First-principles data

GaSiF$_{5}$ (Immm)
functional: r2SCAN
first-order pressure coefficient of the electronic gap: -25.1 meV/GPa
theoretical derivative of the band gap with respect to ln V: 0.96 eV
theoretical dE_g^dir/d ln V: 0.82 eV
incompressibility K: 38.1 GPa

Ba2AgSb (Fm-3m)
functional: r²SCAN+rVV10 shifted to the HSE06 gap
long-wavelength limit of the optical refractive index n$_{∞}$: 4.58
ε$_{inf}$: 21.0
n(589 nm): 2.95
direct-transition absorption onset at α = 1 × 10⁴ cm⁻¹: 0.90 eV
theoretical energy difference ΔE (absorption onset minus band gap): 0.42 eV
direct-transition absorption onset at α = 10 × 10⁴ cm⁻¹: 0.92 eV

SrAu2Zn (Pnma)
functional: r2SCAN
L* (CIELAB colour): 82
CIELAB a* (+ red, − green): 0.00
CIE b*: 4
chroma in the CIE L*a*b* colour space: 4

BaPtAl4Ge2 (R-3m)
functional: r2SCAN
electric field gradient (EFG) V$_{zz}$ at barium nuclei: -5.64 ×10²¹ V/m²
η of the EFG at Ba: 0.00
Ba quadrupolar coupling constant C$_{Q}$ (absolute value): 32.2 MHz
highest Ba NQR frequency: 16.1 MHz
electric field gradient (EFG) V$_{zz}$ at germanium nuclei: -1.90 ×10²¹ V/m²
η of the EFG at Ge: 0.00

LaTiTeO6 (P312)
functional: r2SCAN
N(E$_{F}$) with SOC: 0.17 per eV per atom

LiVO2F2 (P21/c)
functional: HSE06
theoretical band-gap energy: 3.73 eV

AgCrSnSe$_{4}$ (Imma)
functional: r2SCAN
splitting between the top valence band and the next same-spin band: 0.00 eV

Co$_{3}$As (Cmcm)
functional: r2SCAN
ε$_{2}$^inter(0.5 eV): 58
ε$_{2}$^inter(0.75 eV): 54
ε$_{2}$^inter(1 eV): 45
ε$_{2}$^inter(1.25 eV): 37
ε$_{2}$^inter(1.5 eV): 32
ε$_{2}$^inter(2 eV): 22